First-principles data

crystal  symmetry  system  theory  remark  result
Ta10Nb  C2/m, no. 12  -  PBEsol  -  Debye temperature from elastic constants 268.3 K
Ca2InBiN  P4/mmm, no. 123  neutral N-site vacancy, 30-atom cell, μ_i = μ_i(pure element)  HSE06  doubtful: it includes the strain energy of another functional's geometry  defect formation enthalpy ΔH_f -0.21 eV
CaAu2Si2  I4/mmm, no. 139  (100) slab, 12.9 Å thick film  r²SCAN+SOC  -  vacuum work function 4.32 eV
Ti3CrN4  R-3m  -  PBEsol  -  bulk modulus B_0 297 GPa
Na2Sc2Ti3SnO12  R3, no. 146  -  MACE-MPA-0 (machine-learned potential)  -  C44 51.51 GPa; highest zone-center phonon frequency of the computed cell 768.8 cm⁻¹; alloy formation enthalpy from the R3 parent compounds NaScTi2O6 and NaScSn2O6 15.87 meV per atom; Poisson's ratio ν_H in the Hill approximation 0.290; aggregate compressional wave velocity V_P 6.971 km s⁻¹; polycrystalline transverse sound velocity 3.791 km s⁻¹
MnCu4In  P6_3mc, no. 186  (10-10) slab, 8.4 Å thick film  HSE06  -  theoretical bandgap 0.00 eV
Mn2Ga2Sn  P-3m1, no. 164  (0001) slab, 14.9 Å thick film  LDA  -  magnetization M 0.94 μ_B/atom
Ga2AlAs3  R3  Ge substituting for Al (site 1 of 2), 1 in 8  DD-PBE0  doubtful  total spin magnetic moment of the cell 1 μ_B
PdPt2Si2  P4/mbm, no. 127  -  r2SCAN  -  C33 237.7 GPa; C44 41.55 GPa; Poisson's ratio ν_H in the Hill approximation 0.405; aggregate compressional wave velocity V_P 4.559 km s⁻¹; polycrystalline transverse sound velocity 1.819 km s⁻¹; Debye temperature from elastic constants 252.4 K
post-perovskite MgGeO3  Cmcm  Co substituting for Ge, 1 in 6  SOGGA11  -  substitutional energy 2.44 eV
Sr2NiPoO6  C2/m, no. 12  -  r2SCAN  -  lattice parameter a 9.792 Å; unit cell dimension b 5.654 Å; c-axis lattice parameter 5.718 Å
LaSc2Al2  P4/mbm, no. 127  (100) slab, 8.5 Å thick film  r²SCAN+D3(BJ)-ATM+SOC  -  electronic density of states near the Fermi level (within about 0.2 eV) 1.142 states/eV per atom
ZrS3  -  atomically thin sheet  SCAN  -  electron affinity χ 4.78 eV
BaAg2BSe4  I-42m, no. 121  (100) slab, 13.6 Å thick film  LDA  doubtful: it includes the strain energy of another functional's geometry  surface energy γ 0.56 J/m2
Ca2PdZn7  P-4m2, no. 115  neutral Zn-site vacancy (site 5 of 5), 30 atoms/cell  HSE06  -  electronic density of states near the Fermi level (within about 0.4 eV) 0.332 states/eV per atom
YNiAu  P2_1/c, no. 14  -  LDA  -  electronic density of states near the Fermi level (within about 0.4 eV) 0.662 states/eV per atom
MoIr7  Fm-3m, no. 225  Ni incorporated on the Ir sublattice (next to 10 Ir and 2 Mo), site fraction 1/28  PBEsol  -  electronic density of states near the Fermi level (within about 0.4 eV) 0.816 states/eV per atom
NaAgCdSe2  P3m1  -  rMS-RPBEl  doubtful: it includes the strain energy of another functional's geometry  ΔH_f -0.55 eV atom⁻¹
BaMg2S3  Immm, no. 71  Te incorporated on the S sublattice (6-fold site), site fraction 1/27  HSE06  -  lattice parameter a 4.106 Å; unit cell dimension b 5.226 Å; c-axis lattice parameter 13.07 Å; average bond length at the dopant site (2 nearest neighbors) 2.710 Å; relative change in volume per atom 1.504 %
D022 NbPd3  I4/mmm, no. 139  Re incorporated on the Nb sublattice, site fraction 1/9  r2SCAN  -  electronic density of states near the Fermi level (within about 0.4 eV) 0.519 states/eV per atom
AgZnGa  I4mm, no. 107  Al incorporated on the Zn sublattice, site fraction 1/9  r2SCAN  -  electronic density of states near the Fermi level (within about 0.4 eV) 0.236 states/eV per atom
LaPtSn  P31m, no. 157  neutral La-site vacancy, 27 atoms/cell  PBEsol  -  electronic density of states near the Fermi level (within about 0.4 eV) 0.411 states/eV per atom
Al4NP3  R3m, no. 160  (11-20) slab, 3.7 Å thick film  LDA  doubtful: it includes the strain energy of another functional's geometry  surface energy γ 0.62 J/m2
Ruddlesden–Popper Ba3Sn2O7  -  vanadium incorporated on the Sn sublattice, site fraction 1/4  r²SCAN-L  doubtful: it includes the strain energy of another functional's geometry  substitutional energy -2.29 eV
RbPO2H2  Pnma, no. 62  Cs incorporated on the Rb sublattice, 25% Cs doping  HSE06  -  lattice parameter a 8.314 Å; unit cell dimension b 6.474 Å; c-axis lattice parameter 7.870 Å; average bond length at the dopant site (13 nearest neighbors) 3.324 Å; relative change in volume per atom 4.111 %
MnGa2O4  C2/m, no. 12  -  r²SCAN+rVV10  not the ground state  average volume per atom 10.7 Å3/atom
Nb2Tl5S4Cl9  Immm  Hg substituting for Tl (6-fold site), 1 in 10  HSE06  -  theoretical widest DOS gap near the Fermi level E_F 2.157 eV; theoretical gap between the highest occupied and lowest unoccupied levels 0.000 eV
ordered Hf0.5Zr0.5Se0.5Te1.5  Cm, no. 8  atomically thin sheet, 2-layer  SCAN+rVV10  -  vacuum work function 4.94 eV
ScRh4Ga3  R-3m  (10-10) surface, 3.7 Å film  HSE06  doubtful: it includes the strain energy of another functional's geometry  surface energy γ 1.97 J/m2
rock-salt ScN  Fm-3m, no. 225  Re incorporated on the Sc sublattice, 12.5% Re doping  HSE06  doubtful: the cells may be in different spin or electronic states, so their differences needn't come from the stated change  electronic density of states near the Fermi level (within about 0.4 eV) 0.220 states/eV per atom
ordered Hf0.5Ti0.5TaSe4  -  Br incorporated on the Se sublattice (site 1 of 8) in a sheet, site fraction 1/32  r2SCAN  -  lattice parameter a 3.590 Å; unit cell dimension b 12.46 Å; thickness excluding van der Waals radii 3.414 Å; average bond length at the dopant site (3 nearest neighbors) 2.815 Å; per-atom area change ΔA/A_0 0.315 %
AuSn4  -  (010) film, about 12 Å thick  HSE06  -  vacuum work function 4.09 eV